Calculated properties

At the r²SCAN+rVV10 level, a neutral missing Zn atom (12-fold site) in intermetallic NiAg2Zn5 (#139) (32-atom cell, chemical potentials of the pure elements) shows a formation energy of 0.16 eV.
At the PBEsol level, the (001) face of barium copper hafnium selenide (BaCu2HfSe4) (#23) (8.5-Å-thick slab) shows a surface energy of 0.23 J/m².
According to rev-vdW-DF2, the (001) scheelite LuNbO4 surface (10.7-Å-thick slab) has an electron affinity of 3.88 eV.
At the PBEsol level, CsK3Hf4Te8 (R3m) shows a volume of 30.7 Å³ per atom.
At the HSE06 level, the (010) face of cesium gold copper selenide (Cs2AuCuSe2) (#12) (8.1-Å-thick slab) shows a calculated smallest direct gap of 1.160 eV.
At the LDA (VWN) level, barium strontium indium oxide (BaSrIn4O8) (#6) shows a calculated band gap of 2.00 eV.
According to HSE06, the (010) B4NP2As surface (#8) (7.6-Å-thick slab) has a calculated smallest direct gap of 1.873 eV.
At the HSEsol level, the (110) face of lanthanum silver tin germanide (La3Ag4Sn2Ge2) (#12) (12.9-Å-thick slab) shows a density of states within about 0.2 eV of the Fermi level of 0.440 states/eV per atom.
According to r²SCAN+D3(BJ), a N dopant on a S site (site 1 of 2) in 4Hb-TaS2 (1 of 24 replaced) has a lattice constant a of 3.336 Å, a lattice constant c of 23.72 Å, a mean distance from the doped site to its 3 nearest neighbours of 2.010 Å and a change in volume per atom of -0.435 %.
According to r2SCAN, a neutral missing P atom in niobium rhodium phosphide (NbRhP) (#62) (periodic cell with 24 atoms) has a density of states within about 0.4 eV of the Fermi level of 0.531 states/eV per atom.
According to optPBE-vdW, a Pb dopant on an In site in intermetallic Pt7In (#225) (1 of 4 replaced) has a density of states within about 0.4 eV of the Fermi level of 1.093 states/eV per atom.
According to r2SCAN, a neutral Si vacancy (site 3 of 8) in Zr2Ti5NiSi8 (Pm) (32-atom cell) has a mean outward shift of the defect site's first shell of neighbours of -0.022 Å and a largest shift of a host atom of 0.157 Å.
According to PBEsol, the (010) surface of Sr2FeTaO6 (P21/c) (11.2 Å film) (remark: not the ground state) has a largest spin moment on one atom of 3.805 μB.
At the PBEsol level, ordered PbS0.2Te0.8 (#12) (remark: doubtful) shows a mean electron effective mass of 0.12 electron masses.
According to HSE06, α-Bi2O3 (P21/c) has a calculated band gap of 3.18 eV. Measurements on it find a band gap of 2.85 eV (α, monoclinic).
According to HISS, the (101) surface of Ti5Zn4Al (P4/mmm) (8.3 Å film) has a calculated band gap of 0.00 eV.